DFT results

bcc molybdenum, Cd substitutional (CdMo), 1 out of 32 by HISS (remark: doubtful) → DOS within ~0.4 eV of EF 0.404 states/eV per atom
CV2 (space group P-3m1), Se at the C position (Se(C)), 1 out of 9 by r²SCAN+SOC → DOS within ~0.4 eV of EF 0.607 states/eV per atom
Ti10Ga6N (space group P-31m) by SG4 → DOS within ~0.4 eV of EF 0.921 states/eV per atom
MgIrCoAl (space group F-43m) by r²SCAN+rVV10 → DOS within ~0.4 eV of EF 0.486 states/eV per atom
TiNb2Ru4Al (space group R-3m), neutral Ru-on-Al antisite, 32-atom cell by PBEsol → DOS within ~0.4 eV of EF 0.498 states/eV per atom
IrCu2Al3 (space group P4/mmm), neutral Al antisite on the Cu site (AlCu), 24-atom supercell by PBEsol → DOS within ~0.4 eV of EF 0.302 states/eV per atom
Mg3La3PdAu2 (space group P31m), neutral Au vacancy, 54-atom cell by HISS → DOS within ~0.4 eV of EF 0.704 states/eV per atom
WMoGe2Si2 (space group P4/mmm), neutral Mo vacancy (VMo), 24-atom supercell by r²SCAN+SOC → DOS within ~0.4 eV of EF 0.203 states/eV per atom
Mg4Ag3Ga (space group P4/mmm), In at the Mg position (InMg) (8-fold site), 1 out of 16 by HSE06 (remark: doubtful) → DOS within ~0.4 eV of EF 0.292 states/eV per atom
Y4CNSe2 (space group P2/m), S substituting for N, 1 in 4 by LDA → DOS within ~0.4 eV of EF 0.275 states/eV per atom
Si7C3 (space group I-4m2), neutral Si vacancy (VSi) (site 2 of 4), 50-atom supercell by LDA → DOS within ~0.4 eV of EF 0.084 states/eV per atom
cubic Laves phase TaCr2, Mo at the Cr position (MoCr), 1 out of 16 by r2SCAN → DOS within ~0.4 eV of EF 0.959 states/eV per atom
HfNb4MoN6 (space group R3), Bi substituting for Hf, 1 in 4 by HSE06 → DOS within ~0.4 eV of EF 0.144 states/eV per atom
Ni9Si2Sb (space group P4/mmm), neutral Sb antisite on the Ni site (SbNi) (site 4 of 4), 48-atom supercell by r2SCAN → DOS within ~0.4 eV of EF 0.620 states/eV per atom
HfNb2CN2 (space group I4mm) by PBEsol → DOS within ~0.4 eV of EF 0.306 states/eV per atom
PdCoNiAuIn6 (space group Pm) by vdW-DF-cx → DOS within ~0.4 eV of EF 0.393 states/eV per atom
LaZr2CrN4 (space group P2_1/m) by r2SCAN → DOS within ~0.4 eV of EF 0.446 states/eV per atom
PuPd5Al2 (space group C2/m), Sc at the Pu position (ScPu), 1 out of 4 by HISS → DOS within ~0.4 eV of EF 0.202 states/eV per atom, spin polarization near EF -1.74 %, total magnetic moment per cell 5.044 μ_B, maximum local spin moment 4.803 μ_B
La5CuBi3 (space group P6_3/mcm) by BLYP → DOS within ~0.4 eV of EF 1.107 states/eV per atom
MgPt2In (space group I4/mmm), neutral Pt antisite on the Mg site (PtMg), 32-atom supercell by HSE06 → DOS within ~0.4 eV of EF 0.212 states/eV per atom
Ba3MgO (space group Pm-3m), S at the O position (SO), 1 out of 8 by r2SCAN → DOS within ~0.4 eV of EF 0.895 states/eV per atom
TaTi3Si2Ge2 (space group Pmm2) by PBEsol → DOS within ~0.4 eV of EF 0.579 states/eV per atom
Zr2CoNiSb2 (space group Fdd2), Fe substituting for Co, 1 in 4 by PBEsol → DOS within ~0.4 eV of EF 0.428 states/eV per atom
ScAgZnAl (space group F-43m), Sn at the Al position (SnAl), 1 out of 8 by r²SCAN+D3(BJ) → DOS within ~0.4 eV of EF 0.318 states/eV per atom
Si7C (space group Cm), Ga at the C position (GaC) (site 2 of 2), 1 out of 4 by HSE06 → DOS within ~0.4 eV of EF 0.117 states/eV per atom
NiAu2Zn (space group P4/mmm) by PBEsol (remark: doubtful) → DOS within ~0.4 eV of EF 0.430 states/eV per atom
Ta2Rh3 (space group Fdd2), neutral Rh vacancy (VRh) (site 1 of 2), 30-atom supercell by HSE06 → DOS within ~0.4 eV of EF 0.466 states/eV per atom
Ba2CoPtO6 (space group Fm-3m), Zn substituting for Co, 1 in 4 by r2SCAN (remark: not the ground state) → DOS within ~0.4 eV of EF 0.436 states/eV per atom, spin polarization near EF -81.14 %, total magnetic moment per cell 17 μ_B, maximum local spin moment 2.946 μ_B
SrHf14Si9 (space group C2/m), intermediate pair configuration by r2SCAN → DOS within ~0.4 eV of EF 0.503 states/eV per atom
Ca4Ag16Bi3Sb (space group P-43m) by HSE06 (remark: doubtful) → DOS within ~0.4 eV of EF 0.314 states/eV per atom
AgCu2SbSe4 (space group I-42m), Si substituting for Sb, 1 in 4 by HSE06 → DOS within ~0.4 eV of EF 0.288 states/eV per atom
Ti5VN3 (space group Cmmm), S at the N position (S(N)) (site 4 of 4), 1 out of 12 by vdW-DF-cx → DOS within ~0.4 eV of EF 0.596 states/eV per atom